Relaxed structures from a DFT study of the In vacancy at the P core of the perfect 60° dislocation in InP (F-43m)

They can include metastable forms and reference structures, such as a clean host or a free molecule. Learned potentials proposed many of the starting structures, and made any amorphous part.

The defect in the dipole's cell (In287P288, net moment 1 μB), relaxed in r2SCAN:
575
Lattice="19.6787 -20.5315 -0.9592 23.5939 20.5315 0.4259 0 0 16.707" pbc="T T T"
P 25.746 -0.47 -0.312
P 23.914 -3.847 -0.03
In 19.02 -2.968 -0.03
In 26.327 -2.988 -0.03
In 24.05 -16.697 0.148
P 21.7 -7.259 0.14
In 24.106 -6.41 0.113
P 16.67 -3.86 0.071
P 31.572 -3.55 0.109
P 21.573 -17.545 0.182
P 24.167 -14.119 0.212
In 26.611 -13.271 0.234
P 26.648 -10.675 0.209
In 21.781 -9.824 0.206
In 29.073 -9.782 0.242
P 29.083 -7.169 0.16
In 16.881 -6.403 0.214
In 31.511 -6.206 0.208
In 16.832 -16.675 0.253
P 16.962 -14.12 0.322
In 19.36 -13.24 0.253
P 19.378 -10.681 0.258
In 11.885 -2.984 0.308
In 14.617 -9.84 0.385
P 14.527 -7.31 0.396
In 34.209 -2.878 0.408
P 12.238 -10.703 0.521
In 9.732 -6.431 0.547
P 9.569 -3.899 0.541
P 42.221 -0.465 0.556
In 37.508 0.446 0.601
P 7.384 -7.337 0.731
P 35.031 -0.407 0.68
In 5.431 -2.938 0.837
P 38.023 2.969 0.752
In 33.459 4.06 0.927
In 35.86 7.311 0.876
P 6.454 -0.526 0.981
In 9.289 0.367 0.95
P 33.447 6.565 0.985
In 1.431 0.444 1.061
P 31.103 3.167 1.061
In 31.017 10.68 1.082
P 9.331 2.938 1.157
In 28.664 7.338 1.164
P 28.619 9.862 1.188
In 11.85 3.723 1.335
P 11.799 6.339 1.294
P 26.312 6.415 1.303
In 14.214 7.259 1.348
P 21.486 9.819 1.342
P 14.216 9.867 1.276
In 16.652 10.699 1.334
In 23.884 10.692 1.297
P 23.952 13.249 1.327
P 16.727 13.28 1.33
In 26.348 14.147 1.263
In 26.445 3.871 1.365
P 19.121 6.403 1.402
In 21.524 7.257 1.379
In 19.174 14.109 1.362
P 19.413 16.671 1.424
P 26.594 16.694 1.351
In 21.875 17.557 1.422
P 16.864 2.983 1.492
P 24.103 2.957 1.487
In 19.271 3.839 1.504
P 14.873 -0.49 1.621
P 29.316 -0.412 1.743
In 17.244 0.435 1.696
In 24.507 0.425 1.742
P 22.138 -0.461 1.766
In 22.639 -2.989 2.033
In 31.434 0.849 2.036
P 20.253 -3.846 2.074
P 27.665 -3.795 2.095
In 15.409 -2.986 2.112
In 30.11 -2.888 2.136
P 25.364 -7.248 2.214
In 20.472 -6.401 2.222
In 27.784 -6.373 2.232
P 17.973 -17.564 2.326
In 20.401 -16.67 2.274
P 20.543 -14.108 2.332
In 22.967 -13.256 2.301
P 22.996 -10.683 2.294
P 30.276 -10.697 2.344
In 25.417 -9.828 2.289
P 18.088 -7.264 2.301
P 32.726 -7.14 2.319
In 15.816 -13.228 2.421
In 18.187 -9.815 2.351
P 13.086 -3.888 2.394
P 15.805 -10.688 2.459
In 13.298 -6.422 2.455
In 35.2 -6.372 2.457
P 35.399 -3.795 2.502
In 11.017 -9.827 2.584
P 10.933 -7.301 2.611
In 37.922 -2.977 2.556
In 41.083 0.433 2.647
P 38.616 -0.477 2.676
In 6.267 -6.431 2.835
In 8.757 -3.099 2.829
In 34.075 0.683 2.808
In 36.967 3.929 2.855
P 37.022 6.457 2.944
P 6.37 -3.897 2.956
P 34.575 3.164 2.991
P 2.631 -0.451 3.114
In 5.189 0.392 3.056
In 32.266 7.375 3.087
P 5.555 2.955 3.202
In 29.924 4.037 3.161
P 29.877 6.546 3.238
P 32.215 9.887 3.154
P 9.612 -0.686 3.277
In 8.053 3.756 3.251
P 8.133 6.358 3.286
In 27.444 10.719 3.287
P 27.471 13.256 3.346
In 10.575 7.217 3.37
In 25.114 7.278 3.394
P 17.864 9.829 3.428
P 25.066 9.827 3.379
In 20.285 10.679 3.431
In 13.003 10.767 3.351
P 20.367 13.244 3.444
In 22.786 14.121 3.422
In 25.478 17.592 3.44
P 13.154 2.884 3.462
P 27.648 3.009 3.459
P 15.461 6.399 3.455
P 22.736 6.396 3.47
In 17.882 7.253 3.48
P 23.042 16.676 3.489
P 20.513 2.971 3.612
In 15.567 3.814 3.551
In 22.893 3.841 3.563
In 13.599 0.318 3.656
P 18.508 -0.442 3.83
In 20.891 0.427 3.822
In 28.067 0.499 3.792
P 25.744 -0.467 3.866
P 23.911 -3.846 4.145
In 18.998 -2.968 4.131
In 26.324 -2.986 4.147
P 16.641 -3.857 4.219
In 24.033 -16.7 4.341
P 21.697 -7.261 4.316
P 29.081 -7.179 4.336
In 24.103 -6.41 4.288
P 31.57 -3.555 4.284
P 21.567 -17.547 4.355
In 16.841 -16.677 4.425
P 24.164 -14.123 4.389
In 26.609 -13.287 4.415
In 19.364 -13.244 4.428
P 19.378 -10.683 4.434
P 26.647 -10.689 4.384
In 21.782 -9.827 4.381
In 29.072 -9.794 4.42
In 16.869 -6.4 4.379
In 31.509 -6.212 4.385
P 16.965 -14.121 4.496
In 14.604 -9.818 4.541
P 14.501 -7.282 4.532
P 11.439 -0.664 4.509
P 12.22 -10.67 4.65
In 12.055 -3.119 4.605
In 34.206 -2.881 4.581
P 42.231 -0.467 4.716
In 9.795 -6.581 4.774
In 37.516 0.444 4.771
P 7.393 -7.333 4.903
P 9.76 -4.089 4.903
P 35.038 -0.411 4.852
P 38.031 2.967 4.925
In 35.856 7.338 5.03
In 5.359 -2.943 5.071
In 33.461 4.063 5.099
In 1.445 0.442 5.201
P 31.106 3.168 5.233
P 33.45 6.569 5.155
P 6.135 -0.476 5.263
In 28.663 7.341 5.339
In 31.009 10.683 5.255
In 8.662 0.412 5.382
P 9.253 2.923 5.396
P 28.616 9.865 5.364
In 26.338 14.144 5.449
In 11.815 3.646 5.521
In 26.444 3.873 5.541
P 11.783 6.285 5.473
P 26.312 6.417 5.478
In 14.195 7.234 5.527
P 14.208 9.848 5.453
P 21.483 9.817 5.518
In 16.645 10.688 5.511
In 23.882 10.691 5.473
P 23.944 13.247 5.506
P 16.726 13.272 5.505
In 19.174 14.106 5.534
P 26.545 16.693 5.537
P 19.116 6.401 5.578
In 21.52 7.256 5.554
P 19.42 16.669 5.593
In 21.889 17.555 5.58
P 16.857 2.975 5.671
P 24.102 2.957 5.664
In 19.263 3.837 5.68
P 14.904 -0.514 5.835
P 22.132 -0.46 5.95
P 29.319 -0.412 5.917
In 17.257 0.429 5.897
In 24.503 0.424 5.921
P 20.238 -3.843 6.241
In 22.628 -2.99 6.205
In 31.439 0.848 6.205
P 27.665 -3.796 6.268
In 15.478 -2.995 6.323
In 30.11 -2.888 6.312
P 25.363 -7.25 6.386
In 20.462 -6.399 6.393
In 27.783 -6.373 6.405
P 17.975 -17.567 6.503
In 20.405 -16.675 6.458
P 20.543 -14.112 6.509
In 22.968 -13.26 6.484
P 22.995 -10.686 6.471
P 30.274 -10.714 6.521
In 18.18 -9.811 6.522
In 25.415 -9.83 6.464
P 18.075 -7.259 6.471
P 32.724 -7.148 6.494
In 15.813 -13.222 6.588
P 15.794 -10.679 6.618
In 35.197 -6.377 6.63
In 13.344 -6.49 6.668
P 13.201 -3.971 6.682
P 35.396 -3.798 6.674
In 37.918 -2.978 6.721
In 11.04 -9.907 6.775
P 10.992 -7.398 6.832
P 38.62 -0.479 6.847
In 41.089 0.431 6.812
In 6.273 -6.456 7.013
In 8.752 -3.146 7.046
In 34.081 0.682 6.977
In 36.968 3.935 7.018
P 6.364 -3.923 7.141
P 37.017 6.465 7.099
P 34.578 3.165 7.162
P 2.5 -0.443 7.332
In 4.976 0.443 7.332
In 29.922 4.029 7.334
In 32.262 7.361 7.258
P 32.216 9.871 7.319
P 5.514 2.973 7.415
P 29.873 6.537 7.41
In 8.02 3.772 7.5
P 8.12 6.365 7.485
In 27.44 10.712 7.465
In 12.999 10.757 7.528
P 27.47 13.249 7.524
P 9.458 -0.71 7.592
P 13.131 2.86 7.646
P 27.647 3.005 7.633
P 15.448 6.383 7.633
P 22.732 6.392 7.645
In 10.573 7.194 7.553
In 25.111 7.274 7.57
P 17.856 9.819 7.604
P 25.061 9.823 7.555
In 20.276 10.671 7.606
P 20.355 13.237 7.62
In 22.771 14.114 7.599
In 25.436 17.583 7.635
In 15.548 3.797 7.727
In 22.889 3.838 7.739
In 17.871 7.242 7.657
P 23.01 16.671 7.671
In 13.521 0.287 7.815
P 20.508 2.969 7.787
P 25.745 -0.47 8.041
P 18.5 -0.445 8.034
In 20.884 0.426 8.011
In 28.068 0.495 7.966
P 23.907 -3.848 8.316
In 19.024 -2.968 8.324
In 26.322 -2.989 8.32
P 16.675 -3.859 8.437
P 21.691 -7.26 8.488
P 29.082 -7.174 8.508
In 24.1 -6.411 8.461
P 31.573 -3.553 8.458
P 21.561 -17.541 8.551
In 16.835 -16.676 8.598
In 24.035 -16.686 8.571
P 24.161 -14.112 8.581
In 26.605 -13.27 8.613
In 19.359 -13.243 8.602
P 19.371 -10.681 8.607
P 26.645 -10.675 8.562
In 21.776 -9.826 8.555
In 29.073 -9.788 8.592
In 16.884 -6.404 8.572
In 31.511 -6.209 8.558
P 16.958 -14.118 8.666
In 14.62 -9.851 8.731
P 14.533 -7.32 8.747
P 11.351 -0.655 8.731
P 12.242 -10.722 8.842
In 12.038 -3.105 8.791
In 34.212 -2.878 8.756
P 42.183 -0.469 8.911
In 37.52 0.448 8.942
In 9.807 -6.646 8.951
P 35.041 -0.408 9.025
P 7.399 -7.374 9.069
P 9.78 -4.157 9.082
P 38.023 2.975 9.096
In 35.865 7.295 9.212
In 5.344 -2.98 9.258
In 33.46 4.053 9.273
P 33.449 6.557 9.329
In 1.372 0.459 9.43
P 31.105 3.159 9.406
In 31.011 10.646 9.426
P 6.041 -0.494 9.451
In 28.659 7.325 9.513
P 28.612 9.847 9.537
P 9.226 2.882 9.619
P 14.202 9.838 9.63
In 23.873 10.682 9.649
In 26.325 14.128 9.624
In 8.531 0.386 9.722
In 11.79 3.611 9.714
In 26.443 3.865 9.716
P 11.772 6.263 9.658
P 26.307 6.408 9.653
In 14.183 7.22 9.707
In 21.513 7.247 9.729
P 21.475 9.808 9.693
In 16.638 10.68 9.687
P 23.932 13.238 9.68
P 16.715 13.265 9.681
In 19.16 14.1 9.709
P 26.527 16.677 9.715
P 16.842 2.965 9.846
P 24.1 2.952 9.838
P 19.109 6.389 9.752
P 19.39 16.664 9.769
In 21.846 17.553 9.756
In 19.252 3.824 9.855
P 14.81 -0.513 10.051
P 22.138 -0.465 10.127
P 29.318 -0.415 10.092
In 17.193 0.414 10.081
In 24.507 0.421 10.097
P 20.254 -3.848 10.431
P 27.665 -3.796 10.443
In 22.641 -2.993 10.387
In 31.441 0.839 10.377
In 15.466 -2.981 10.514
In 30.111 -2.89 10.486
In 20.387 -16.666 10.642
P 22.991 -10.676 10.648
In 25.412 -9.821 10.64
P 25.362 -7.243 10.561
In 20.471 -6.402 10.576
In 27.784 -6.373 10.579
P 17.961 -17.563 10.682
P 20.537 -14.104 10.688
In 22.961 -13.248 10.67
P 30.277 -10.692 10.692
In 18.184 -9.817 10.705
P 18.086 -7.265 10.661
P 32.726 -7.138 10.67
In 15.814 -13.235 10.771
P 15.801 -10.695 10.812
In 35.2 -6.371 10.808
In 13.338 -6.496 10.851
P 13.193 -3.972 10.86
P 35.396 -3.793 10.854
In 37.918 -2.976 10.909
In 11.048 -9.95 10.952
P 11.004 -7.447 11.009
P 38.604 -0.474 11.032
In 41.068 0.435 11.011
In 6.261 -6.512 11.171
In 8.768 -3.282 11.222
In 34.081 0.68 11.153
In 36.967 3.927 11.204
P 6.351 -3.992 11.307
P 34.574 3.164 11.342
P 37.017 6.455 11.295
In 32.261 7.343 11.435
P 2.479 -0.45 11.527
In 4.945 0.465 11.506
In 29.922 4.019 11.51
P 32.216 9.851 11.497
P 5.565 2.969 11.614
P 29.87 6.526 11.586
In 27.43 10.684 11.637
P 8.126 6.376 11.662
In 10.571 7.22 11.727
In 25.105 7.26 11.745
P 25.05 9.806 11.729
In 13.003 10.77 11.701
P 27.453 13.217 11.693
P 27.645 3 11.809
In 8.133 3.77 11.794
P 15.45 6.381 11.81
P 22.725 6.384 11.82
In 17.871 7.238 11.831
P 17.853 9.815 11.78
In 20.271 10.666 11.781
P 20.343 13.232 11.794
In 22.757 14.107 11.771
P 22.971 16.665 11.838
In 25.385 17.582 11.788
P 13.112 2.888 11.857
In 15.539 3.792 11.904
In 22.886 3.83 11.914
P 9.252 -0.833 12.018
P 20.505 2.963 11.961
In 13.455 0.331 12.073
In 28.07 0.492 12.143
P 18.496 -0.451 12.194
P 25.748 -0.473 12.218
In 20.88 0.421 12.179
P 23.915 -3.848 12.499
In 19.021 -2.971 12.503
In 26.328 -2.99 12.499
In 24.106 -6.411 12.641
P 16.671 -3.859 12.615
P 31.572 -3.551 12.636
P 21.551 -17.538 12.726
In 24.024 -16.693 12.728
P 26.645 -10.665 12.738
In 21.779 -9.823 12.736
P 21.699 -7.259 12.67
P 29.082 -7.168 12.686
In 31.511 -6.206 12.736
In 16.832 -16.677 12.783
P 24.165 -14.113 12.754
In 26.611 -13.258 12.779
In 19.357 -13.242 12.783
P 19.375 -10.682 12.789
In 29.074 -9.781 12.767
In 16.881 -6.405 12.752
P 16.959 -14.122 12.852
In 14.613 -9.85 12.913
P 14.528 -7.319 12.93
In 34.208 -2.878 12.937
In 12.016 -3.169 12.974
P 11.238 -0.724 13.021
P 12.231 -10.707 13.05
In 9.801 -6.743 13.125
P 42.191 -0.464 13.099
In 37.509 0.446 13.13
P 7.379 -7.407 13.243
P 9.797 -4.271 13.25
P 35.031 -0.407 13.208
P 38.021 2.969 13.282
In 5.168 -3.144 13.38
In 35.86 7.307 13.403
P 5.964 -0.714 13.549
In 33.459 4.056 13.455
P 33.446 6.56 13.513
In 1.384 0.458 13.632
P 31.103 3.164 13.589
In 30.999 10.618 13.602
In 28.655 7.311 13.689
P 28.6 9.83 13.714
P 9.375 2.723 13.751
P 11.817 6.359 13.827
P 26.301 6.4 13.83
P 14.222 9.878 13.805
In 23.859 10.657 13.825
In 26.284 14.063 13.792
In 11.719 3.736 13.88
In 26.441 3.859 13.893
P 19.108 6.388 13.929
In 21.51 7.239 13.906
In 14.218 7.271 13.881
P 21.463 9.797 13.869
In 16.656 10.703 13.864
P 23.894 13.207 13.854
P 16.727 13.284 13.86
In 19.173 14.111 13.891
P 26.381 16.602 13.872
P 8.13 -0.604 13.96
P 24.097 2.949 14.015
P 16.849 2.97 14.019
In 19.257 3.824 14.03
P 19.408 16.672 13.954
In 21.87 17.556 13.953
P 14.824 -0.498 14.221
In 17.205 0.419 14.237
P 22.138 -0.466 14.296
P 29.318 -0.414 14.272
In 24.506 0.419 14.271
P 20.254 -3.848 14.608
P 27.667 -3.795 14.623
In 22.641 -2.993 14.564
In 31.436 0.845 14.564
P 25.365 -7.243 14.743
In 15.453 -2.976 14.683
In 30.112 -2.888 14.666
In 20.389 -16.664 14.821
In 22.964 -13.248 14.837
P 22.995 -10.676 14.826
In 25.416 -9.82 14.82
P 18.089 -7.266 14.836
P 32.728 -7.132 14.849
In 20.473 -6.402 14.753
In 27.786 -6.372 14.76
P 17.963 -17.563 14.862
P 20.539 -14.103 14.866
P 30.278 -10.679 14.874
In 18.185 -9.817 14.882
In 15.813 -13.23 14.952
P 15.802 -10.691 14.992
In 13.326 -6.494 15.029
In 35.202 -6.368 14.987
P 13.189 -3.974 15.047
P 35.398 -3.791 15.033
In 8.547 -3.014 15.047
In 37.92 -2.976 15.089
In 11.034 -9.909 15.164
P 10.977 -7.4 15.239
P 38.605 -0.474 15.213
In 41.068 0.435 15.195
In 34.075 0.682 15.337
P 6.275 -4.032 15.429
In 36.965 3.929 15.385
P 34.573 3.165 15.523
P 37.018 6.456 15.478
In 32.26 7.356 15.619
P 2.582 -0.455 15.68
In 5.119 0.407 15.719
P 5.588 2.953 15.738
In 8.141 3.766 15.689
In 29.922 4.027 15.691
P 32.21 9.866 15.686
P 8.134 6.374 15.826
P 29.87 6.534 15.768
In 27.424 10.675 15.818
In 29.837 13.991 15.772
In 10.573 7.237 15.887
In 25.105 7.257 15.925
P 25.045 9.802 15.908
In 13.006 10.778 15.878
P 27.435 13.204 15.866
P 13.157 2.944 15.984
P 27.645 3.004 15.989
P 15.47 6.41 15.984
P 22.725 6.384 15.998
In 17.888 7.257 16.011
P 17.865 9.832 15.959
In 20.284 10.677 15.962
P 20.358 13.242 15.976
In 22.774 14.115 15.96
P 23.01 16.672 16.034
In 25.437 17.586 16.012
P 11.154 -0.666 16.125
P 20.507 2.966 16.139
In 15.573 3.825 16.081
In 22.888 3.832 16.092
In 13.487 0.391 16.232
In 20.888 0.424 16.349
In 28.068 0.495 16.321
P 18.506 -0.448 16.354
